First-principles data

We ran r²SCAN with HSE06 band edges on the point defect Ni_i in Pb2ZrTiO6 in #160 (remark: a lower state may be missing; a further charge may be stable) and found that its highest stable charge is 4 e and its lowest stable charge is 0.00 e.

When gaseous Zr(tBu)(NMe2)3 is calculated with PBE0-D3(BJ), the Zr-C distance (centre to ligand) is 2.288 Å, the Zr-N distance (centre to ligand) is 2.040 Å, the intrinsic atomic orbital charge on the central Zr is 1.34 e and the Bader charge on the central Zr is 2.30 e.

We ran r2SCAN meta-GGA on cleavage on the (310) plane of Ir in Fm-3m (remark: this method missed its lab check; leaves out plastic flow and lattice trapping) and found that its Griffith mode-I fracture toughness (lowest over the crack front's directions) is 1.99 MPa m^0.5 and its Griffith mode-I fracture toughness (highest over the crack front's directions) is 2.03 MPa m^0.5.

We ran rev-vdW-DF2 on SiClOCH(CH2N(CH3)2)(CH3) adsorbed on Ni/Si-terminated NiSi(111) and found that its net Bader charge on the adsorbate is -0.17 e, its work function change on adsorption (one adsorbate per 1.16 nm²) is -0.91 eV and its highest harmonic wavenumber of the adsorbate is 3050 cm-1.

We ran a mean-field microkinetic model on r²SCAN+rVV10//rev-vdW-DF2 (worse than guessing on published processes) on thermal ALD of IrSi on Si-terminated IrSi(011) (axes b < a < c) from IrCl(CO)3, then SiH2Cl2 (doses: 10 Pa for 2 s then 100 Pa for 10 s, with 5 s purges) (remark: this model missed its lab check; growth from the precursor alone may be false; the model has no sink for the precursor's carbon, so any that stays limits growth; no sign that the precursor is stable; some by-products' volatility is assumed; saturation is unsure, as dense layers rebuild the surface; a dose's limit may be the assumed depth at some temperatures) and found that its highest temperature of the ALD window (scanned from 50 to 400 °C) is 400 °C.

We ran r2SCAN meta-GGA on fcc Rh Σ3(111)[1-10] symmetrical tilt grain boundary with C solute (one solute atom per 0.75 nm²) (remark: not checked against measurements; the host has moments that may be an artifact) and found that its free-surface segregation energy from an interstitial site in bulk Rh (negative if bound) (solute at its most stable site on either fracture surface) is -0.75 eV.

We ran r2SCAN meta-GGA on one F atom replacing one O atom in amorphous In-Ga oxide (In:Ga atomic ratio 1:5) (at an O site originally bonded to Ga at 1.91 Å, Ga at 2.06 Å, Ga at 2.07 Å, In at 2.33 Å, Fermi level at the conduction band minimum, against ½F2 and ½O2) (remark: a learned potential made the glass; not checked against measurements; one site in one model) and found that its formation energy (charge +1) is -0.83 eV.

We ran HSE06 on r²SCAN geometries on an O atom (bonded to 2 In and 2 Ga; 2.75 Å from the defect) at interstitial H (charge -1; as H on metal; nearest metals Ga at 1.5 Å, Ga at 2.2 Å, Ga at 2.8 Å, Ga at 3.1 Å and Ga at 3.7 Å) in non-crystalline In-Ga oxide of metal composition In:Ga = 1:2 (remark: such values missed their lab check; a learned potential made the glass; usually not the lowest form at this charge; includes a lasting rearrangement of the glass) and found that its quadrupole coupling C_Q of ¹⁷O is 2.97 MHz.

We ran HSE06 ΔSCF on r²SCAN geometries on an O atom (of a hydroxyl; neighbours In at 2.12 Å (which has 6 O), In at 2.27 Å (4 O), In at 2.48 Å (6 O); H at 0.987 Å; 0.99 Å from the defect) at interstitial H (charge -1; as a hydroxyl; nearest metals In at 2.3 Å, Zn at 2.4 Å, In at 2.5 Å, Zn at 2.5 Å and In at 2.7 Å) in amorphous In-Ga-Zn oxide (In:Ga:Zn = 4:1:1) (remark: a learned potential made the glass; it may ionize in a larger cell; metals trap two of the electrons, and in HSE06 such forms are almost never as stable as charge +1; without the cell's charged background, about 0.2 eV higher per unit of positive charge) and found that its core-level O 1s binding-energy shift (relative to its element's mean in the defect-free film) is 0.63 eV.

When Ba-substituted polar orthorhombic ZrO2 with Ba on 3.12% of cation sites and 1.56% of the O sites vacant to compensate it ((111) film at -1% biaxial strain, one quasi-random Zr31BaO63 cell) is calculated with r²SCAN+rVV10, the volume per cation site is 33.79 Å³, the mean polar displacement of the anions from their fluorite sites is 0.301 Å and the mean in-plane stress (positive if tensile) is -3.9 GPa.

When interstitial O in non-crystalline Ga2O3 (at a site where it rests at charge 0 as a peroxide ion, with O bonded to Ga at 1.95 Å, Ga at 1.97 Å, and O bonded to Ga at 1.91 Å, Ga at 2.03 Å) is calculated with HSE06 hybrid DFT (remark: a learned potential made the glass; not checked against measurements, and a related check on crystals missed; a single hole may be bound too weakly; one site in one model), the transition level below conduction band (0/-1) is 1.34 eV, the transition level below conduction band (-1/-2) is 1.87 eV, the transition level above valence band (0/-1) is 2.24 eV and the transition level above valence band (-1/-2) is 1.71 eV.

When Al on Ti's site in TiTaN2 in I41/amd (an ordered alloy) is calculated with PBEsol on r²SCAN geometries (remark: not checked against measurements), the solution energy (against bulk Al and bulk Ti) is 1.72 eV.

We ran transition-state theory on ωB97M-V//r²SCAN+rVV10 on the reaction Ru(chd)(CO)3 → Ru(chd)(CO)2* + CO (Ru(chd)(CO)3 = tricarbonyl(1,3-cyclohexadiene)ruthenium) on methylated amorphous SiO2 with 2.8 × 10¹⁴ Si-CH3/cm² and 1.4 × 10¹⁴ OH/cm² (SiOCH model) (1.45 nm² cell, gas at 10 Pa) (remark: not checked against measurements; one patch of a glass that a learned potential made; the slab may have a lower form; with estimated vibrations) and found that its Arrhenius activation energy of desorption of the gaseous product (250 °C) is 0.29 eV and its log10 of the rate constant of desorption of the gaseous product in s⁻¹ (250 °C) is 11.9.

We ran transition-state theory on r²SCAN+rVV10 on the reaction Ru(PhEt)(Et-chd) → RuC8H12(H)* + C8H10* (addition of the surface's N-H to its Et-chd ligand and its Ru, with what it took from the surface in brackets, in which further bonds part too; Ru(PhEt)(Et-chd) = (1-ethyl-1,4-cyclohexadiene)(ethylbenzene)ruthenium) on OH/NH-covered β-Si3N4(0001), with 6.0 OH nm⁻² and 6.0 NH nm⁻² (1.50 nm² cell, gas at 10 Pa) (remark: this method missed its lab check on sticking probabilities; a by-product's leaving isn't counted; a higher saddle may lie on the way; a lower path may exist; a spin crossing wasn't calculated; other bonds change too; the path runs on past a lower product; the product can fall back, so it assumes a further step that takes 1 s; the slab has a lower form; with estimated vibrations) and found that its log10 of the net rate per site in s⁻¹, ignoring competing reactions (150 °C) is -26.9, its log10 of the net rate per site in s⁻¹, ignoring competing reactions (250 °C) is -24.8, its log10 of the net rate per site in s⁻¹, ignoring competing reactions (350 °C) is -23.3 and its log10 of the net rate per site in s⁻¹, ignoring competing reactions (450 °C) is -22.2.

We ran detailed balance with unit sticking on rev-vdW-DF2 on SiClF3 adsorbed on Si-terminated t-MoSi2(112) (remark: this method missed its lab check on binding energies) and found that its log10 of the desorption rate constant in s⁻¹ (200 °C) is 13.2, its log10 of the desorption rate constant in s⁻¹ (300 °C) is 13.5 and its log10 of the desorption rate constant in s⁻¹ (400 °C) is 13.7.

We ran LAK on r²SCAN geometries on InGaZnO4 (R3m) with Zr on 11.1% of the Zn sites (1.4×10²¹ cm⁻³) (crystal with Ga and Zn in separate layers, periodic array of neutral dopants, at the undoped r2SCAN lattice, no spin-orbit coupling) (remark: not checked against measurements) and found that its number of free electrons per dopant is 2.